Computed values

hybrid DFT (HSE06) predicts that Hg3O(AsO4) in P21/c has a calculated least direct gap of 2.68 eV and a calculated band gap with spin-orbit coupling of 2.63 eV. r²SCAN+rVV10 gives Ni2MnTe3 in Pmmn a density of 6.82 g/cm³, an energy above competing phases of 94 meV/atom, a cohesive energy of 3.70 eV/atom and a states at Fermi level of 0.62 per eV per atom. RPBE gives Sn4SbSe7 in Cm (remark: on (001)) a double layer's capacitance in RPBE of 11.5 μF/cm² and a potential of zero charge in RPBE of -0.18 V. DFT (r2SCAN) gives calcite-type InBO3 a formation energy of -2.3 eV per atom.